First-principles data

[HSE06] H interstitial near the amorphous Al2O3/bixbyite In2O3(001) interface, 4.9 Å into the amorphous Al2O3 from interface 2, bonded to 1 O at charge +1, bonded to 2 Al at charge -1 (remark: one site in one model; a metastable level; its depth differs with its charge; this method missed its lab check): 0/-1 thermodynamic transition level with respect to the VBM of bixbyite In2O3 = 2.33 eV, transition level below conduction band of bixbyite In2O3 (0/-1) = 0.27 eV, ε(0/-1) − E_VBM, a-Al2O3 = 2.07 eV, separation between the amorphous Al2O3 conduction-band edge and the 0/-1 trap level, EC − Et = 3.37 eV